compound & symmetry & case & theory & remark & isotropic ¹¹⁵In hyperfine coupling a [MHz] & axial ¹¹⁵In hyperfine coupling b (A∥ = a + 2b) [MHz] \\
\hline
indium gallium zinc oxide (InGaZnO4) & P2/m & oxygen–zinc divacancy, Ga and Zn ordered in rows, charge +1, spin 1/2, on the O site with 2 Ga and 2 Zn at a mean 1.99 Å, about C1 symmetry, nucleus: In with 6 O at 2.13 to 2.21 Å, 2.21 Å from the atom with the most spin & PBEsol on HSE06 geometries & the isotropic part lacks core polarization & -105 & -0.94 \\
bixbyite In2O3 & Ia-3 & vacancy of In next to a vacancy of O, charge 0, spin 1/2, on the In site with 6 O at a mean 2.19 Å, about C1 symmetry, nucleus: In with 6 O at 2.05 to 2.28 Å, 2.28 Å from the atom with the most spin & PBEsol on HSE06 geometries & this charge is never the stable one; the isotropic part lacks core polarization & -69.6 & -1.96 \\